First-principles data

1. rhombohedral TlSi9 (No. 166): r²SCAN+rVV10 formation energy per atom 0.05 eV/atom
2. tetragonal SrCa2CdO4 (No. 139): HSE06 hybrid DFT formation energy per atom -2.43 eV/atom
3. monoclinic In2P2O7 (No. 14): r²SCAN+rVV10 formation energy per atom -2.16 eV/atom
4. orthorhombic Co2GeAs5 (No. 44), NSP calculation: r2SCAN meta-GGA formation energy per atom -0.18 eV/atom
5. Ca8In2O11 (Cmcm): r2SCAN meta-GGA formation energy per atom -2.87 eV/atom
6. tetragonal V2Ru3Te (No. 139): r2SCAN meta-GGA formation energy per atom -0.30 eV/atom
7. monoclinic KTi5O8 (No. 8): r2SCAN meta-GGA formation energy per atom -2.99 eV/atom
8. LiB28N28 (P2/m): r²SCAN+rVV10 formation energy per atom -1.36 eV/atom
9. tetragonal Ni2CuZn (No. 123): r2SCAN meta-GGA formation energy per atom -0.10 eV/atom
10. KFe12Ge6 (P-62m): r2SCAN meta-GGA formation energy per atom 0.00 eV/atom
11. Sc2WC2 (C2/c): r2SCAN meta-GGA formation energy per atom -0.57 eV/atom
12. Zr2N2Te (Immm): r2SCAN meta-GGA formation energy per atom -1.63 eV/atom
13. Ga3Te2Se (Cm): rev-vdW-DF2 formation energy per atom -0.40 eV/atom
14. rhombohedral Na3Mo4O12 (No. 148): r²SCAN+U formation energy per atom -2.05 eV/atom
15. tetragonal ZrCuGe2 (No. 129): r2SCAN meta-GGA formation energy per atom -0.51 eV/atom
16. triclinic Zr24GeO47 (No. 1): r2SCAN meta-GGA formation energy per atom -3.61 eV/atom
17. tetragonal Zr3Ru2Sn2 (No. 139), NSP calculation: r2SCAN meta-GGA formation energy per atom -0.41 eV/atom
18. orthorhombic YRhO3 (No. 62): r²SCAN+rVV10 formation energy per atom -2.51 eV/atom
19. BaMgIr (P4/nmm): r²SCAN+rVV10 formation energy per atom -0.22 eV/atom
20. Dy5Mo(BO3)6 (P-3): r2SCAN meta-GGA formation energy per atom -3.16 eV/atom
21. monoclinic TmTaO4 (No. 13): HSE06 hybrid DFT formation energy per atom -3.42 eV/atom
22. monoclinic Sr3MoO6 (No. 14): r2SCAN meta-GGA formation energy per atom -2.87 eV/atom
23. orthorhombic NaBiSiO5 (No. 62): r2SCAN meta-GGA formation energy per atom -1.87 eV/atom
24. cubic ordered Sc0.75In0.25N (No. 221): r2SCAN meta-GGA formation energy per atom -1.57 eV/atom